First-principles data

With HISS, we obtain for a complex of Ge at the Si position and an O-site vacancy in alpha-quartz SiO2 (P3_221, No. 154) (net spin moment: 1 μB for charge -1, 0 μB for charge -2) (remark: the same atoms are lower as another defect; such values missed their lab check) an emission width at 0 K (hole capture at charge -2) of 0.60 eV.
With rev-vdW-DF2, we obtain for WF6 adsorbed on Si-terminated tetragonal WSi2(112) precovered with 6.4 Cl per nm² (1.24 nm² cell) (remark: this method missed its lab check on clean surfaces; the surface itself rearranges; the layer has a lower arrangement that the search missed; may include a further rebuilding of the surface) an adsorption energy (negative if bound) of -0.29 eV.